Computed values

According to B3LYP-D4/C-PCM, the second intermediate in the aqueous cleavage of the B-O bond of B(OH)F-OSi(OH)3 (a cluster model of borosilicate glass) by HF2⁻ with NH4⁺ (3 further explicit waters, etchant at 1 mol/L, its parts already together, associative path; at this point: adduct) has a B-O distance (bond to the leaving group) of 1.559 Å.